First-principles data

formula & space group & functional & high-frequency dielectric constant & wavenumber of the lowest optical phonon at the Γ point [cm^-1] & highest phonon frequency at Γ with the non-analytical term correction [cm^-1] & mean wavenumber of the polar vibrational modes [cm^-1] \\
\hline
ZrO(SO$_{4}$) & I$\bar{4}$m2 & r²SCAN & 3.50 & 18 & 1262 & 135 \\